Computed values

Q: What does DFT-r2SCAN give for Ga$_{3}$Mn$_{2}$(170) in Cmmm?
A: The work function Φ is 4.48 eV.

Q: What does DFT-r2SCAN give for CoNi$_{3}$O$_{6}$(10$\bar{1}$4) in R$\bar{3}$?
A: The work function Φ is 5.56 eV.

Q: What does RPBE give for Chevrel-phase Mo$_{3}$Te$_{4}$(10$\bar{1}$1)?
A: The work function Φ is 4.84 eV.

Q: What does DFT-r2SCAN give for Pt$_{3}$Sc$_{2}$Si$_{5}$(101) in Ibam?
A: The work function Φ is 4.44 eV.

Q: What does DFT-r2SCAN give for Pt$_{2}$Co(114) in I4$_{1}$/amd?
A: The work function Φ is 5.10 eV.

Task: estimate the DFT-r2SCAN result for W$_{3}$Ti(221) in Fm$\bar{3}$m.
Answer: work function Φ 4.18 eV

Q: What does DFT-r2SCAN give for the (010) surface of ScMg5 in Cmmm?
A: The work function Φ is 3.47 eV.

Q: What does DFT-r2SCAN give for GaPd$_{2}$Gd(101) in Pnma?
A: The work function Φ is 3.08 eV.

Task: estimate the DFT-r2SCAN result for MgNi$_{2}$O$_{5}$(041) in Cmcm.
Answer: work function Φ 4.86 eV

Q: What does DFT-r2SCAN give for L21 Zn$_{2}$AuCu(110)?
A: The work function Φ is 4.80 eV.

Q: What does DFT-PBEsol give for the (010) surface of Sc4HfN5 in Immm?
A: The work function Φ is 2.60 eV.

Task: estimate the DFT-r2SCAN result for WTa$_{4}$(231) in I4/m.
Answer: work function Φ 4.22 eV

Q: What does r2SCAN+D4 give for the (20-1) surface of Ta2Te3 in C2/m?
A: The work function Φ is 4.78 eV.

Q: What does DFT-r2SCAN give for the (001) surface of CaSi (calcium monosilicide) in Pnma?
A: The work function Φ is 3.14 eV.

Task: estimate the r2SCAN+rVV10 result for In$_{4}$La$_{3}$Ge(100) in I4/mcm.
Answer: work function Φ 3.58 eV

Task: estimate the DFT-PBEsol result for RuZr$_{5}$Sb$_{3}$(11$\bar{2}$0) in P6$_{3}$/mcm.
Answer: work function Φ 3.79 eV